Simulation summary

[r²SCAN+U] orthorhombic MgVO3 (010) (Cmcm), O termination above MgV, from the bulk band edges: EA = 3.7 eV
[r²SCAN with HSE06 band edges] monoclinic Cu2HfTe2Se (C2/m), V_Cu, site 4i at 0.29 0 0.58, in the growth that favours it most: defect formation energy ΔH_D,q (q = 0, E_F = E_V) = 0.39 eV, defect formation energy ΔH_D,q (q = -1, E_F = E_V) = 0.42 eV
[r²SCAN+rVV10] monoclinic SrSnS2 (001) (P21/c), S termination above Sn, from the bulk band edges: ionization potential (IP) = 4.3 eV
[r2SCAN meta-GGA] orthorhombic Mn3B4 (001) (Immm), Mn termination above B: directionally averaged tensile surface stress = 0.4 N/m